Computed values

Crystal	Space group	Case	Functional	Remark	Result
amorphous oxide of Ga and Zn in the atomic ratio 1:2	-	O atom (neighbours Ga at 1.95 Å (which has 4 O), Zn at 1.99 Å (4 O), Zn at 2.14 Å (4 O), Zn at 2.15 Å (3 O); 2.77 Å from the defect) at an O vacancy holding one H (charge -1; as H on metal; the missing O was bonded to 2 Ga and 2 Zn; nearest metals Ga at 1.8 Å, Zn at 2.6 Å, Zn at 2.8 Å, Zn at 3.3 Å and Zn at 3.4 Å)	LAK on r2SCAN geometries	such values missed their lab check; a learned potential made the glass; metals trap two of the electrons, and in HSE06 such forms are almost never as stable as charge +1; includes a lasting rearrangement of the glass	quadrupole coupling C_Q of ¹⁷O -2.74 MHz; field-gradient asymmetry η 0.83
a single Cu adatom at an A step (with a square microfacet), with Ge in every second site of its edge, of Cu(111)	-	-	transition-state theory on PBEsol with r2SCAN+rVV10's prefactor	the same calculation in r2SCAN+rVV10 missed its lab check on barriers; the added element's arrangement is assumed	rate per path of hopping on the terrace (25 °C) 7.2e+10 s⁻¹
beta-Ga$_{2}$O$_{3}$	-	C–Ti defect pair (CO–TiGa), charge -1, at a 4-fold site of O and a 6-fold site of Ga, C1 symmetry, local vibrational mode: the only one	r2SCAN meta-GGA	-	share of the mode's kinetic energy (on the defect's C) 0.87; share of the mode's kinetic energy (on a Ga 1.87 Å from the defect's C) 0.03; share of the mode's kinetic energy (on a Ti 1.92 Å from the defect's C) 0.03
NEt3 adsorbed on α-cristobalite SiO2(101) with 2.4 OSiMe3 and 2.4 OH per nm²	-	coverage 0.61 per nm², intact	r2SCAN+rVV10	distant slab atoms move, so it may depend on the cell's size; one of several forms of this termination	deformation energy of the surface 0.68 eV; deformation energy of the adsorbate 0.12 eV; interaction energy of the deformed adsorbate and surface -1.42 eV; nonlocal dispersion term of the adsorption energy -0.68 eV
Ga + Te system (two neutral atoms in free space)	-	lowest electronic state found, the interaction energy over the bare nuclei's repulsion	scalar-relativistic r2SCAN	not checked against measurements	screening function (0.3 Å apart) 0.126; screening function (0.35 Å apart) 0.0988; screening function (0.45 Å apart) 0.0633; screening function (0.5 Å apart) 0.0503; screening function (0.6 Å apart) 0.0334; screening function (0.7 Å apart) 0.0232
gaseous SiMe(SiH3)	-	name: methyl(silyl)silicon	binary-encounter-Bethe (BEB) theory on Hartree-Fock orbitals with an ωB97M-V threshold	not checked against measurements	total electron-impact ionization cross section at 70 eV 11.4 Å²; total electron-impact ionization cross section at 100 eV 10.5 Å²; total electron-impact ionization cross section at 200 eV 7.73 Å²; total electron-impact ionization cross section at 500 eV 4.28 Å²; total electron-impact ionization cross section at 1000 eV 2.53 Å²
Si(111) whose top-layer Si atoms each carry one H	-	etch step (*Si)SiH2Cl + H(g) → *Si• + SiH3Cl(g) (H• breaking the last Si-Si back bond), 1.15 nm² cell	HSE06-D3(BJ)//r2SCAN+rVV10	not checked against measurements	adsorption energy before reaction (negative if bound) -0.02 eV; reaction energy (from the separated reactants to the separated products) -0.72 eV; reaction energy (from the separated reactants to the adsorbed products, before desorption) -1.11 eV; desorption energy of the gaseous product 0.38 eV
amorphous InGaZnO4	-	O atom (of a hydroxyl; neighbours Zn at 2.00 Å (which has 5 O), Zn at 2.07 Å (4 O), In at 2.16 Å (6 O); H at 0.994 Å; 0.99 Å from the defect) at interstitial H (charge +1; as a hydroxyl; nearest metals Zn at 2.3 Å, Zn at 2.4 Å, Zn at 2.5 Å, In at 2.5 Å and In at 2.7 Å), 1 eV broadening, energy scale calibrated to ZnO's measured peak	LAK with a full core hole on r2SCAN geometries	not checked against measurements; a learned potential made the glass	peak cross-section of the O K-edge absorption (1st of 2 peaks) 1.11 Mb; peak cross-section of the O K-edge absorption (2nd of 2 peaks) 1.28 Mb
TiSi	Pnma	antisite disorder, long-range order parameter 0.50, where 1 is ordered and 0 random	DFT (PBEsol)	run without spin, though such a defect may be magnetic; the lattice partly rebuilt itself on relaxing; a cell changed shape, which a film might not allow	density of states at the Fermi level 0.70 states/(eV atom); energy above the perfect crystal 0.366 eV/atom
YAG (Al$_{5}$Y$_{3}$O$_{12}$)	Ia$\bar{3}$d, #230	N-for-O substitution (NO)	DD-RSH-CAM	this method missed its lab check on levels	emission width at 300 K (hole capture at charge -1) 0.77 eV
cubic C	Fd$\bar{3}$m, #227	substitutional Be dopant (BeC), in its lowest form at each charge	HSE06 hybrid DFT	the spin is unsure	change in formation energy at a hydrostatic volume change of -1.5% (charge 0) 187 meV; change in formation energy at a hydrostatic volume change of +1.5% (charge 0) -188 meV; change in formation energy at -2% biaxial strain in the (001) plane in the most favourable orientation (charge 0) 271 meV; change in formation energy at +2% biaxial strain in the (001) plane in the most favourable orientation (charge 0) -551 meV; change in formation energy at -1% strain under uniaxial stress along [110] in the most favourable orientation (charge 0) 68 meV; change in formation energy at +1% strain under uniaxial stress along [110] in the most favourable orientation (charge 0) -167 meV
NH$_{3}$(ads) → NH$_{2}$(ads) + H(ads) on Mo(110) at a N(CH$_{3}$)$_{2}$ precoverage of 4.5 nm⁻²	-	1.12 nm² cell	optB88-vdW//rev-vdW-DF2	the same calculation in rev-vdW-DF2 missed its lab check on clean surfaces' barriers; the barrier may be too high, as the path starts above the reactants' lowest state; the layer rearranges into a higher form than its reference, and a lower one may exist; any barrier to entering the layer is left out	energy of the transition state relative to the gas-phase reactant 0.19 eV
the gas-phase dissociative electron attachment e⁻ + TaF3(NH2) → TaF3⁻ + NH2	-	-	ωB97M-V//ωB97X-D3(BJ)	not checked against measurements	thermochemical threshold energy at 0 K 2.97 eV
α-Al$_{2}$O$_{3}$	-	Mg-for-Al substitution (MgAl), in its lowest form at each charge	HSEsol	the supercell may bias an open shell's anisotropy; not checked against measurements	lowest principal value of the elastic dipole (positive if it expands the crystal) (charge 0) 5.5 eV; middle principal value of the elastic dipole (positive if it expands the crystal) (charge 0) 9.6 eV; highest principal value of the elastic dipole (positive if it expands the crystal) (charge 0) 10.3 eV
Rh(111) with one atom added on the surface	-	reaction Rh* + 2 HCOOH(g) → Rh(HCOO)2(g) + H2(g) at the added Rh atom (originally bonded to 3 Rh), 1.55 nm² cell	r2SCAN+rVV10	not checked against measurements; r2SCAN+rVV10's magnetism here may be an artefact	overall reaction energy per atom removed 1.40 eV
the aqueous cleavage of the Al-N bond of Al(OH)2(H2O)-NHAl(OH)2(H2O) (a cluster model of AlN) by two HF	-	3 further explicit waters, etchant at 1 mol/L, its parts already together, a path on which the metal first binds the new group	ωB97M-V/SMD//B3LYP-D4	this method missed its lab check; no saddle was found, so a constrained structure stands in for it; includes the metal's uptake of water; the metal may hold too few waters; forms with a further bridge, which can be much lower, were left out	Gibbs energy of the third transition state relative to the separated reactants (Al-N breaks, 25 °C) -42.8 kJ/mol
cleavage of the Si–O bond in the Al silicate model cluster Si(OH)$_{3}$-OAl(OH)$_{2}$(H$_{2}$O) by aqueous HF in the presence of H$_{3}$O⁺	-	3 further explicit waters, etchant at 1 mol/L, its parts already together, associative path	ωB97M-V/SMD//B3LYP-D4	this method missed its lab check; includes the metal's uptake of water; the metal may hold too few waters; forms with a further bridge, which can be much lower, were left out	electronic energy of the product complex relative to the separated reactants -121.7 kJ/mol
clean GaN(10-10), with one Al atom in the nearest like top site that isn't bonded to the site	-	reaction NH3(g) → NH2* + H* (dissociative adsorption; NH2 goes to the Ga atom and H to the N atom) at two bonded surface atoms (bare Ga and bare N), 1.32 nm² cell	r2SCAN+rVV10	this method missed its lab check on barriers; a higher saddle may lie on the way	transition-state energy (relative to the separated reactants) -0.80 eV; reverse barrier 1.34 eV
gaseous MoCl5(SMe2)⁺	-	singlet, cation of: pentachloro(dimethyl sulfide)molybdenum	ωB97X-D3(BJ)	a ground state's spin is unsure	shortest Mo-Cl distance (center to ligand) 2.180 Å; longest Mo-Cl distance (center to ligand) 2.249 Å; Mo-S distance 2.628 Å; smallest Cl-Mo-Cl angle 88 degrees; largest Cl-Mo-Cl angle 164 degrees; smallest Cl-Mo-S angle 81 degrees
(0001) face of β-Si$_{3}$N$_{4}$ with 6.0 × 10¹⁴ NH$_{2}$/cm² and 6.0 × 10¹⁴ NH/cm²	-	recoil ejection of NH from the surface, kick along the outward normal to the group NH as a whole, which has 2 N-Si bonds to the surface and whose N lies 2.35 Å below the highest atom, 1.50 nm² cell at 0 K	RPBE on r2SCAN geometries	not checked against measurements	frozen-atom removal energy (to take neutral NH far away with every atom frozen) 6.64 eV
the gas-phase ion-pair formation e⁻ + WCl5(C2H4) → WCl5⁻ + C2H4⁺ + e⁻	-	-	B2GP-PLYP-D3(BJ)//ωB97X-D3(BJ)	not checked against measurements	thermochemical threshold energy at 0 K 7.41 eV
the reaction ScCp3(g) + 3 Al(CH3CH(CH2)CH3)3(g) → Al3Sc(s) + 3 CpH(g) + 3 CH3CH(CH3)CH3(g) + 6 CH3C(CH2)CH3(g)	-	-	ωB97M(2) with measured sublimation enthalpies and rev-vdW-DF2's formation energy of the solid	the same calculation in ωB97M-V missed its lab check	reaction enthalpy at 298 K 3.91 eV
gas-phase dissociation EtSH⁻ (in loosely held pieces) → CH3CH2S⁻ + H	-	parent molecule: ethanethiol	ωB97M-V//ωB97X-D3(BJ)	not checked against measurements; the ion is at best metastable	dissociation energy at 0 K 1.11 eV
gaseous AlF3(SMe2)	-	name: (dimethyl sulfide)trifluoroaluminium	ωB97M-V without VV10//ωB97X-D3(BJ)	not checked against measurements	mean static electronic polarizability 9.96 Å³